an O vacancy near the interface of nitrided SiO2 on the polar faces of 4H-SiC, 0.4 Å into the amorphous SiO2 from interface 1, the Si face, (0001), of 4H-SiC against nitrided SiO2, total charge 0, reaction: Si-Si + NH3 → Si-NH2 + H-Si
functional: r2SCAN+rVV10
remark: one path at one site in one model; an end point may not be fully relaxed; may include a change elsewhere in the stack; the path dips below its start; not checked against measurements
EIS relative to neutral site + NH₃(g): -0.21 eV